With HSE12, we obtain for the (110) surface of TaNbCo (Fmmm) (6.4 Å thick film) (remark: doubtful: it includes the strain energy of another functional's geometry) a surface energy of 3.0 J/m2.

Calculations on the (110) surface of Rb₃BAs₂ (C2/c) (6.5 Å thick film) with GGA-PBEsol yield a surface energy of 0.2 J/m2.

Calculations on the (101) surface of Ba₉In₄ (I4/m) (10.8 Å thick film) with r²SCAN yield a surface energy of 0.3 J/m2.

With HSE, we obtain for the (110) surface of HfNbIn (I4mm) (17.5 Å thick film) (remark: doubtful: it includes the strain energy of another functional's geometry) a surface energy of 1.9 J/m2.